The band of the bend of OH bonded to Si (mixed with the Si-O stretch of OH bonded to Si; motion of the slab's own bonds; 2 modes per cell) at the reacting site before the step Ru(chd)(CO)3 → Ru(chd)(CO)2* + CO (chd = 1,3-cyclohexadiene) on (101)-oriented alpha-cristobalite SiO₂ with 4.9 Q3 Si-OH surface sites per nm² (1.6 nm² supercell) was studied in PBEsol (remark: not checked against measurements; rough, from few k-points), where its IR intensity per cell summed over both in-plane directions equals 220 km/mol.

Within PBEsol, the band of the rock of CH3 bonded to C (mixed with the Mo-N stretch of N bonded to C and Mo; the highest in wavenumber of 4 such; one mode per cell) at the reacting site after the step N-H* + Mo(NtBu)2(NMe2)2 → N-Mo(NtBu)2(NMe2)* + HNMe2 on β-Si3N4(0001) with 6.0 NH2 and 6.0 NH per nm² (1.5 nm² cell) (remark: not checked against measurements; the product may have lower forms) is found to have an out-of-plane IR intensity per cell of 1.1 km/mol.

Within PBEsol, the band of the Si-H stretch of SiH bonded to Ge and two Si (one mode per cell) beside the reacting site before the step GeH4(g) → GeH3* + H* (at two bonded surface atoms (bare Ge and bare Ge)) on otherwise H-covered Si(110) (1.3 nm² cell) (remark: not checked against measurements) is found to have an out-of-plane IR intensity per cell of 8.6 km/mol.

Within r2SCAN+rVV10, the band of the antisymmetric Si-O stretch of O bonded to Ga and Si (mixed with the Ga-O stretch of O bonded to Ga and Si; one mode per cell) at the reacting site after the step O-H* + O-SiH2(NHtBu)* → (O)2SiH2* + tBuNH2 (earlier: SiH2(NHtBu)2 binds at O-H and loses NHtBu as tBuNH2) on OH-terminated amorphous InGaZnO₄ (6.9 OH nm⁻²) (1.2 nm² supercell) (remark: not checked against measurements; one small patch, and a learned potential made the glass; the product may have lower forms) is found to have an out-of-plane IR intensity per cell of 0.5 km/mol.